{"compound": "α-cristobalite SiO2(101) with single silanols (one OH per surface Si) at 4.9 per nm²", "system": "reaction O-SbCl2* + Se(SiMe3)2 → O-SbCl(Se(SiMe3))* + SiMe3Cl (ligand swap with a co-reactant; following O-H* + SbCl3 → O-SbCl2* + HCl; the grafted Sb is bonded to one O of the surface), 1.63 nm² slab cell", "method": "r²SCAN+rVV10", "length of the new Sb-Se bond in the product [Å]": 2.56}